Simulation summary

Formula & Symmetry & Functional & Electronic density of states near the Fermi level (within about 0.4 eV) [states/eV per atom] \\
\hline
rhombohedral Pd3Se2 & R3 & HSE06 & 0.292 \\